{"compound": "Sc4Co3In", "space_group": "P4/mmm, No. 123", "method": "r2SCAN", "density of states at the Fermi energy [per eV per atom]": 0.29}